Simulation summary

[r2SCAN+rVV10] Ag2SiTeS2 [Imm2]: density = 5.02 g/cm³, energy above competing phases = 109 meV/atom, cohesive energy = 3.61 eV/atom
[r²SCAN] In31PdS32 [Cm] (remark: the magnetic order is undecided): largest atomic moment = 0.49 μB, magnetisation = 0.01 T, lead of parallel spins over the best other order = 0.0 meV per magnetic atom
[r2SCAN with spin-orbit coupling] LiNbO3-type TaLiO3: spin splitting at the valence edge in r2SCAN = 2 meV, spin splitting at the conduction edge in r2SCAN = 28 meV, linear coefficient of the conduction edge's spin splitting in r2SCAN = 0.31 eV Å, share of Rashba's pattern in the conduction edge's spins in r2SCAN = 0.00 %, valley splitting of the valence edge in r2SCAN = 2 meV
[r2SCAN+rVV10] HfAsTe(011) [Immm]: surface energy = 0.57 J/m2
[r²SCAN] Al2SrSb2O7(10-11) [R32]: surface energy = 0.93 J/m2
[r²SCAN] Cu2LuSi2 [I4/mmm]: bulk modulus = 129 GPa
[r²SCAN] Ni2Nb3Si(311) [Fd-3m], spin polarization neglected: surface energy = 2.64 J/m2
[r²SCAN] MnCd31O16Te16 [C2] (remark: the magnetic order is undecided): largest atomic moment = 3.87 μB, magnetisation = 0.04 T, lead of parallel spins over the best other order = 0.0 meV per magnetic atom
[r2SCAN with spin-orbit coupling] ordered In0.75Al0.25N [Pmn21]: spin splitting at the valence edge in r2SCAN = 0.000 meV, linear coefficient of the valence edge's spin splitting in r2SCAN = 0.02 eV Å, share of Rashba's pattern in the valence edge's spins in r2SCAN = 0.00 %, spin splitting at the conduction edge in r2SCAN = 0.000 meV, linear coefficient of the conduction edge's spin splitting in r2SCAN = 0.02 eV Å
[r²SCAN] Ru3Ba2O10(100) [C2/m], slab: large: adsorption energy of H by r2SCAN = -1.706 eV
[r²SCAN] monoclinic tridymite (SiO2) [Cc], (201) surface (remark: may be polar): surface energy = 2.40 J/m2; vs experiment: SiO2 (phase not stated): mean surface energy = 0.307 J/m² (silica)
[r2SCAN+rVV10, without spin-orbit coupling, averaged at 300 K, over all directions] BN [P63/mmc]: mean hole mass = 0.89 mₑ